First-principles data

Calculations on Co8As3P (Pm) with GGA-PBEsol yield an average distance d_avg from P to the 9 nearest atoms of 2.297 Å and an average distance d_avg from As to the 9 nearest atoms of 2.380 Å.